{"compound": "fluorinated m-HfO2(001) with 7.6 bridging F/nm²", "system": "surface Hf atom (bonded to 4 O and 2 F, and to O of the adsorbate; 1.0 Å below the adsorbate-free surface's top heavy atom) beside reacted hexafluoroacetylacetone (enol) (split into C5HF6O2 (on Hf) and H (on O)), coverage 0.95 per nm²", "method": "PBEsol ΔSCF on r2SCAN+rVV10 geometries", "remark": "its lab check passed, but had no case like this; one of several forms of this termination; the surface is metastable, as it has a lower form; its calibration, in a metal, may not carry over; other products may be lower; less sure for a transition metal in a compound", "Hf 4f7/2 binding energy (referenced to the vacuum level of the adsorbate-free surface, calibrated to one measured line) [eV]": 22.24}